Calculated properties

Task: estimate the DFT-HSE06 result for orthorhombic BiTa2O6F (No. 74) (carriers: electrons).
Answer: smallest direct gap between the first and second conduction bands near the band edge (HSE06, no spin-orbit coupling, up to 5 eV) 0.68 eV

Q: What does DFT-HSE06 give for triclinic Bi3SbO7 (No. 2) (carriers: electrons)?
A: The smallest direct gap between the first and second conduction bands near the band edge (HSE06, no spin-orbit coupling, up to 5 eV) is 0.37 eV.

Task: estimate the DFT-HSE06 result for tetragonal Sr2GaTaO6 (strontium gallium tantalate) (No. 87) (carriers: electrons).
Answer: smallest direct gap between the first and second conduction bands near the band edge (HSE06, no spin-orbit coupling, up to 5 eV) 0.00 eV